When AlPt5Zr (20-1) [C2/m, No. 12] is calculated with r²SCAN, the surface energy is 2.12 J/m2.
We ran r²SCAN on Zn4PS2Cl [I-42m, No. 121] and found that its density is 3.95 g/cm³ and its cohesive energy is 2.87 eV/atom.
We ran r²SCAN on Au4Ag [I4/m, No. 87] and found that its density is 17.02 g/cm³, its energy above competing phases is 3 meV/atom, its cohesive energy is 3.33 eV/atom and its states at Fermi level is 0.26 per eV per atom.
We ran r2SCAN+rVV10 on AcNaTeSe (11-20) [R3m, No. 160] and found that its surface energy is 0.76 J/m2.
We ran RPBE on La3PbSb4Se4S8 (100) [P1, No. 1] (remark: relaxed again to a volume 10% larger than its try's) and found that its adsorption energy of H by RPBE is -0.26 eV.
When Ca9H18TeO17 [R3m, No. 160] is calculated with r2SCAN+rVV10, the density is 2.44 g/cm³, the energy above competing phases is 44 meV/atom and the cohesive energy is 4.45 eV/atom.
When Tl4MoO5 [P213] is calculated with r²SCAN, the density is 6.58 g/cm³, the energy above competing phases is 35 meV/atom and the cohesive energy is 4.14 eV/atom.
When Pb8LiK7O12 [P1, No. 1] is calculated with r²SCAN, the electronic permittivity by r2SCAN is 4.59.
We ran r²SCAN on the (311) surface of PtSi2 [Cmce] and found that its surface energy is 0.79 J/m2.
We ran HSEsol on Mg11GeTe8Se4 [P1, No. 1] and found that its computed band gap is 2.04 eV.
We ran r²SCAN on Ti2HfMg2CN4 [R-3m, No. 166] and found that its density is 6.21 g/cm³, its energy above competing phases is 51 meV/atom, its cohesive energy is 6.04 eV/atom and its states at Fermi level is 0.05 per eV per atom.
We ran r2SCAN+rVV10 on Ca4P2O [I-42d] and found that its formation energy is -1.71 eV/atom.
We ran r²SCAN on Zr15ScLiO31 (100) [P1, No. 1] (remark: may be polar) and found that its surface energy is 1.12 J/m2.
We ran r²SCAN on PdFeP (10-10) [P-62m, No. 189] and found that its surface energy is 1.30 J/m2.
When Hf6RbN8 [P2/m, No. 10] is calculated with r²SCAN, the formation energy is -1.72 eV/atom.
When MnBaO2 (0001) [P3_121, No. 152] is calculated with RPBE, the adsorption energy of H by RPBE is -0.53 eV.